Calculated properties

Crystal & Space group & Theory & Result \\
\hline
Cd2HgSe2S & Cmc21 & r2SCAN+rVV10 & average Hg vibrational frequency ωav 57 cm-1; average Cd vibrational frequency ωav 99 cm-1; average Se vibrational frequency ωav 148 cm-1; average S vibrational frequency ωav 244 cm-1 \\
moganite (SiO2) & C2/c & r²SCAN & F_vib(50 K) 105 meV per atom; F_vib(100 K) 104 meV per atom; F_vib(200 K) 98 meV per atom; F_vib(298 K) 87 meV per atom; F_vib(600 K) 23 meV per atom; F_vib(1000 K) -111 meV per atom \\